DFT results

Q: What does PBEsol+DMFT at 600 K give for monoclinic MnCuF4 (Pc) (double counting: following, kelvin: 600)?
A: The magnetic ions' share of the states at the poorer edge of the gap by DMFT, taken as 0 if there is no gap or a wide band sets it is 70 %.